compound, system, functional, lowest harmonic wavenumber [cm-1]
gaseous Mo(dmamp)2(NtBu)2, "from the crystal structure (P-1, Z = 2, primitive cell), W-analogue packing assumed (hypothetical)", rev-vdW-DF2, 18